Crystal & Symmetry & System & Theory & Remark & net magnetic moment μ [μB/atom] \\
\hline
PbFeO3 & Pm-3m & - & rSCAN & - & 0.79 \\
CoCuPd8 & Cmmm & at 3 GPa & HSE06 & - & 0.47 \\
AlFe & Imma, #74 & biaxially strained by +1% in the (001) plane & GGA-PBEsol & - & 0.86 \\
Ba2O6RuZn & Fm-3m, #225 & +1% uniaxial strain parallel to [111] & PBEsol+SOC & not the ground state & 0.20 \\
Br2Cl4MnRb2 & I4/mmm, #139 & - & MN15-L & - & 0.33 \\
MoO6TiV2 & R3, #146 & biaxially strained by +2.4% in the (11-20) plane & r²SCAN & doubtful & 0.20 \\
AuCoCu & P3m1, #156 & - & HISS & - & 0.66 \\
O4TaTi & I41md, #109 & - & r2SCAN+rVV10 & - & 0.17 \\
Mn2AlB2 MAB phase & Cmmm & +2% uniaxial strain along [100], other dimensions held & LDA & - & 0.13 \\
YMoSi & P4/nmm & - & r²SCAN & - & 0.14 \\
CuO2SSi & Pmc21, #26 & - & rMS-RPBEl & doubtful: the k-mesh, or the interpolation on it, may be too coarse & 0.08 \\
ordered Ba0.5Sr0.5FeC3 & Fm-3m, #225 & at the lattice parameters of BaSrFe2O6 & r²SCAN & - & 0.69 \\